First-principles data

## HfTiS6, 2D form, -1% biaxial strain in its plane
PBE results
remark: doubtful
ionization potential: 5.63 eV

## Hf2NbTi3C6 (space group C2/m, #12), -2.4% biaxial strain in the (001) plane
MACE-MPA-0 (machine-learned potential) results
energy relative to the unstrained cell: 26.50 meV/atom
mean in-plane stress, positive in tension: -16.57 GPa

## TiTaWAl9 (space group Fmm2, #42)
PBE results
volume: 15.6 Å³ per atom

## LaLuSc2O6 (space group R32, #155), on the lattice of LaLuIn2O6
r2SCAN results
calculated band gap: 4.12 eV

## SnSi4CGe4 (space group R3m, #160), at 2 GPa
PBEsol results
volume: 19.8 Å³ per atom

## In2AlGaSe6 (space group P1, #1)
PBE0@PBE results
calculated smallest direct gap: 2.379 eV

## Hf4ZrN5 (space group I4/m)
r2SCAN results
volume: 11.6 Å³ per atom

## hcp Li (space group P6_3/mmc, #194), +1% uniaxial strain along [11-20]
PET-MAD-S 1.6 (machine-learned potential) results
energy relative to the unstrained cell: 0.136 meV/atom
uniaxial stress, positive in tension: 0.177 GPa

## WMoNi3Al7 (space group P312, #149)
MACE-MPA-0 (machine-learned potential) results
volume: 14.0 Å³ per atom

## TeSe5 (space group C2, #5), +2.4% biaxial strain in the (001) plane, other dimensions held
PBEsol+D3 results
calculated band gap: 0.24 eV

## In2GaBP4 (space group Pm, #6)
LAK results
mean electron mass: 0.23 electron masses

## ZrS2, 2D form, +1.5% uniaxial strain along a shortest lattice vector, other dimensions held
LDA results
ionization potential: 6.57 eV

## InB2N2P (space group Cm, #8)
PBEsol results
remark: doubtful
hole mass (harmonic mean over directions): 0.542 m_e

## HfZn2Ge (space group P4/mmm, #123)
PBEsol results
elastic Debye temperature: 323.0 K

## BaNbMnBi2 (space group I-4m2)
optB88-vdW results
net moment: 0.38 μB per atom

## Ti2NBr (space group Pmm2, #25), +0.75% biaxial strain in the (001) plane
PBE results
longest distance from Br to its first shell of neighbours: 3.405 Å
strain normal to the (001) plane: -0.423 %